Simulation summary

a-In-Ga-O (cation ratio In:Ga = 1:2), Ga atom (bonded to 4 O; 3.15 Å from the defect) at interstitial H (charge -1; as a hydroxyl; nearest metals In at 2.4 Å, In at 2.7 Å, In at 2.7 Å, In at 2.8 Å and In at 3.0 Å)
functional: r2SCAN meta-GGA
remark: not checked against measurements; a learned potential made the glass; it may ionize in a larger cell; metals trap two of the electrons, and in HSE06 such forms are almost never as stable as charge +1; includes a lasting rearrangement of the glass; without the cell's charged background, about 0.2 eV higher per unit of positive charge; with the core hole its sign may differ
initial-state Ga 1s binding energy relative to the average for gallium in the defect-free film: 0.11 eV
initial-state Ga 1s core-level shift (CLS) from the same atom's binding energy in the pristine structure: -0.05 eV